{"compound": "hafnium cadmium carbide (Hf2CdC)", "space_group": "P63/mmc, No. 194", "method": "r2SCAN", "net moment [μB/atom]": 0.00}
{"compound": "Ag2CuCoO4", "space_group": "P2/m", "method": "r2SCAN+U", "shear modulus [GPa]": 49, "Young's modulus [GPa]": 135}